At the r²SCAN level, Ni2 P2 Zn1 (C2/m, No. 12) shows a Zn quadrupolar coupling constant C_Q (absolute value) of 24.0 MHz, a highest NQR transition frequency for Zn of 7.09 MHz, an electric field gradient V_zz at P of 4.62 ×10²¹ V/m² and a η_Q(P) of 0.84. According to r2SCAN+rVV10, S3 Si1 Te3 Y8 (R-3m, No. 166) has a S quadrupolar coupling constant C_Q (absolute value) of 1.25 MHz and a highest NQR transition frequency for S of 0.715 MHz. According to r²SCAN, LaPt2GaSi (P4/nmm) has a Ga quadrupolar coupling constant C_Q (absolute value) of 11.2 MHz, a highest NQR transition frequency for Ga of 5.60 MHz, an electric field gradient V_zz at Si of -1.03 ×10²¹ V/m² and a η_Q(Si) of 0.00. At the r2SCAN+rVV10 level, Ba12In3O4 (Im-3) shows an In quadrupolar coupling constant C_Q (absolute value) of 49.5 MHz, a highest NQR transition frequency for In of 8.01 MHz, an electric field gradient V_zz at O of 0.49 ×10²¹ V/m², a η_Q(O) of 0.00, an O quadrupolar coupling constant C_Q (absolute value) of 0.306 MHz and a highest NQR transition frequency for O of 0.092 MHz. According to r²SCAN, Rb2IrBr2F4 (I4/mmm) has a Br quadrupolar coupling constant C_Q (absolute value) of 334 MHz, a highest NQR transition frequency for Br of 167 MHz, an electric field gradient V_zz at F of 15.8 ×10²¹ V/m² and a η_Q(F) of 0.54. At the r²SCAN level, Ge1 S1 Se2 Y4 (P2/m, No. 10) shows a S quadrupolar coupling constant C_Q (absolute value) of 1.98 MHz and a highest NQR transition frequency for S of 0.998 MHz. According to r²SCAN, Ba1 In2 Ir1 Mg1 (P4/mmm, No. 123) has a Mg quadrupolar coupling constant C_Q (absolute value) of 22.9 MHz, a highest NQR transition frequency for Mg of 6.88 MHz, an electric field gradient V_zz at In of -34.9 ×10²¹ V/m², a η_Q(In) of 0.31, an In quadrupolar coupling constant C_Q (absolute value) of 651 MHz and a highest NQR transition frequency for In of 108 MHz. At the r²SCAN level, B2 Ir1 Ti2 (P4/mbm, No. 127) shows a B quadrupolar coupling constant C_Q (absolute value) of 0.169 MHz and a highest NQR transition frequency for B of 0.087 MHz. At the r²SCAN level, Al2 Ge2 Ra3 (Immm, No. 71) shows a Ge quadrupolar coupling constant C_Q (absolute value) of 11.6 MHz and a highest NQR transition frequency for Ge of 1.88 MHz. According to r²SCAN, Bi2 Mg1 O6 Rh1 (P2_1/c, No. 14) has a Mg quadrupolar coupling constant C_Q (absolute value) of 3.18 MHz, a highest NQR transition frequency for Mg of 0.854 MHz, an electric field gradient V_zz at Rh of -3.44 ×10²¹ V/m² and a η_Q(Rh) of 0.82. According to r²SCAN, Ge2 Ni4 Sc3 Si2 (Immm, No. 71) has a Ge quadrupolar coupling constant C_Q (absolute value) of 45.1 MHz, a highest NQR transition frequency for Ge of 7.50 MHz, an electric field gradient V_zz at Si of 2.27 ×10²¹ V/m² and a η_Q(Si) of 0.92. At the r²SCAN level, Al2 Ca1 Ga2 Mg1 (P-3m1, No. 164) shows a Mg quadrupolar coupling constant C_Q (absolute value) of 0.623 MHz, a highest NQR transition frequency for Mg of 0.187 MHz, an electric field gradient V_zz at Ga of 5.13 ×10²¹ V/m², a η_Q(Ga) of 0.00, a Ga quadrupolar coupling constant C_Q (absolute value) of 21.2 MHz and a highest NQR transition frequency for Ga of 10.6 MHz. At the r²SCAN level, Ca1 Co1 La2 (R-3m, No. 166) shows a La quadrupolar coupling constant C_Q (absolute value) of 5.37 MHz, a highest NQR transition frequency for La of 1.15 MHz, an electric field gradient V_zz at Co of -0.51 ×10²¹ V/m², a η_Q(Co) of 0.00, a Co quadrupolar coupling constant C_Q (absolute value) of 5.22 MHz and a highest NQR transition frequency for Co of 1.12 MHz. According to r²SCAN, B1 Lu1 Pt2 (P6_222, No. 180) has a B quadrupolar coupling constant C_Q (absolute value) of 1.13 MHz and a highest NQR transition frequency for B of 0.567 MHz. According to r2SCAN+rVV10, Br3 I3 K8 O1 (R-3m, No. 166) has an I quadrupolar coupling constant C_Q (absolute value) of 86.0 MHz, a highest NQR transition frequency for I of 24.6 MHz, an electric field gradient V_zz at Br of 2.23 ×10²¹ V/m², a η_Q(Br) of 0.46, a Br quadrupolar coupling constant C_Q (absolute value) of 16.6 MHz and a highest NQR transition frequency for Br of 8.60 MHz. According to r²SCAN, Hf6 N1 Sc1 (C2/c, No. 15) has a N quadrupolar coupling constant C_Q (absolute value) of 0.222 MHz and a highest NQR transition frequency for N of 0.178 MHz. At the r2SCAN+rVV10 level, Br6 La1 Mg1 Rb1 (P-31c, No. 163) shows a La quadrupolar coupling constant C_Q (absolute value) of 16.4 MHz, a highest NQR transition frequency for La of 3.52 MHz, an electric field gradient V_zz at Mg of -0.168 ×10²¹ V/m², a η_Q(Mg) of 0.00, a Mg quadrupolar coupling constant C_Q (absolute value) of 0.810 MHz and a highest NQR transition frequency for Mg of 0.243 MHz. At the r2SCAN+rVV10 level, Cs1 Na1 S3 Si1 (P-1, No. 2) shows a Na quadrupolar coupling constant C_Q (absolute value) of 1.56 MHz, a highest NQR transition frequency for Na of 0.780 MHz, an electric field gradient V_zz at Si of -3.64 ×10²¹ V/m² and a η_Q(Si) of 0.83. At the r²SCAN level, Au4 Cu2 Zn1 (I4/mmm, No. 139) shows a Zn quadrupolar coupling constant C_Q (absolute value) of 9.61 MHz and a highest NQR transition frequency for Zn of 2.88 MHz. At the r²SCAN level, Ga1 Ir2 Mn2 Si1 Ti2 (P-4m2, No. 115) shows a Ga quadrupolar coupling constant C_Q (absolute value) of 3.87 MHz, a highest NQR transition frequency for Ga of 1.95 MHz, an electric field gradient V_zz at Si of 0.17 ×10²¹ V/m² and a η_Q(Si) of 0.42. According to r²SCAN, Ba2 Ga4 In1 Pt3 (P-4m2, No. 115) has an In quadrupolar coupling constant C_Q (absolute value) of 150 MHz and a highest NQR transition frequency for In of 25.0 MHz. According to r2SCAN+rVV10, As3 Ba1 Rb1 (C2/m, No. 12) has a Ba quadrupolar coupling constant C_Q (absolute value) of 34.9 MHz and a highest NQR transition frequency for Ba of 17.9 MHz. According to r2SCAN+rVV10, RbLuMnSe3 (Cmcm) has a Lu quadrupolar coupling constant C_Q (absolute value) of 734 MHz, a highest NQR transition frequency for Lu of 156 MHz, an electric field gradient V_zz at Mn of -3.12 ×10²¹ V/m², a η_Q(Mn) of 0.01, a Mn quadrupolar coupling constant C_Q (absolute value) of 24.9 MHz and a highest NQR transition frequency for Mn of 7.48 MHz. According to r²SCAN, As1 C1 Nb1 Ti1 (P6_3mc, No. 186) has a Nb quadrupolar coupling constant C_Q (absolute value) of 6.41 MHz, a highest NQR transition frequency for Nb of 1.07 MHz, an electric field gradient V_zz at C of 0.21 ×10²¹ V/m², a η_Q(C) of 0.00, an electric field gradient V_zz at As of -6.25 ×10²¹ V/m² and a η_Q(As) of 0.00. According to r2SCAN+U, Li2 Mn2 Ni1 O6 (Cmce, No. 64) has a Ni quadrupolar coupling constant C_Q (absolute value) of 13.7 MHz, a highest NQR transition frequency for Ni of 6.88 MHz, an electric field gradient V_zz at Mn of 2.45 ×10²¹ V/m², a η_Q(Mn) of 0.38, a Mn quadrupolar coupling constant C_Q (absolute value) of 19.5 MHz and a highest NQR transition frequency for Mn of 5.71 MHz. According to r2SCAN+rVV10, F8 Sb2 Zn1 (C2/m, No. 12) has a Sb quadrupolar coupling constant C_Q (absolute value) of 392 MHz and a highest NQR transition frequency for Sb of 117 MHz. According to r2SCAN+rVV10, Br1 K4 Sb1 (C2/c, No. 15) has a Br quadrupolar coupling constant C_Q (absolute value) of 3.50 MHz and a highest NQR transition frequency for Br of 1.77 MHz. According to r²SCAN, Al1 Ca1 Ni2 (Pmmn, No. 59) has a Ni quadrupolar coupling constant C_Q (absolute value) of 12.6 MHz, a highest NQR transition frequency for Ni of 6.69 MHz, an electric field gradient V_zz at Al of 3.51 ×10²¹ V/m², a η_Q(Al) of 0.27, an Al quadrupolar coupling constant C_Q (absolute value) of 12.5 MHz and a highest NQR transition frequency for Al of 3.68 MHz. At the r²SCAN level, GdGaO3 (R-3c) shows a Ga quadrupolar coupling constant C_Q (absolute value) of 5.56 MHz, a highest NQR transition frequency for Ga of 2.78 MHz, an electric field gradient V_zz at O of 4.92 ×10²¹ V/m², a η_Q(O) of 0.36, an O quadrupolar coupling constant C_Q (absolute value) of 3.05 MHz and a highest NQR transition frequency for O of 0.893 MHz. At the r2SCAN+U level, O6 Sc1 Sr2 U1 (P2_1/c, No. 14) shows a Sc quadrupolar coupling constant C_Q (absolute value) of 2.68 MHz and a highest NQR transition frequency for Sc of 0.568 MHz. According to r²SCAN, BaMgCu2Si2 (P-3m1) has a Mg quadrupolar coupling constant C_Q (absolute value) of 2.57 MHz, a highest NQR transition frequency for Mg of 0.771 MHz, an electric field gradient V_zz at Cu of 2.49 ×10²¹ V/m², a η_Q(Cu) of 0.00, a Cu quadrupolar coupling constant C_Q (absolute value) of 13.3 MHz and a highest NQR transition frequency for Cu of 6.63 MHz. According to r²SCAN, Cu1 In2 Zn1 (Amm2, No. 38) has a Zn quadrupolar coupling constant C_Q (absolute value) of 13.5 MHz and a highest NQR transition frequency for Zn of 4.01 MHz.